* bare amorphous Al2O3, top Al atom (originally bonded to 3 O) carrying 3 Cl and 1 PMe3 (the surface has 3 H on its O atoms), 1.11 nm² cell: r2SCAN+rVV10 (remark: a state may be metastable; one patch of a glass that a learned potential made) outward displacement of the Al atom 1.07 Å, number of the Al atom's remaining bonds to the surface 2